First-principles data

Calculations on Mg<sub>4</sub>AsCl<sub>5</sub> (space group P-62m) with LDA yield a formation energy of -1.59 eV/atom. Calculations on Mg<sub>6</sub>SiSn<sub>2</sub> (space group Immm) with PBE (remark: doubtful) yield a shear modulus (Hill average) of 31.81 GPa, a Young's modulus (Hill average) of 77.19 GPa, a Poisson's ratio (Hill average) of 0.213, a longitudinal speed of sound in a polycrystal of 5.319 km/s, a transverse speed of sound in a polycrystal of 3.212 km/s and an elastic Debye temperature of 363.4 K.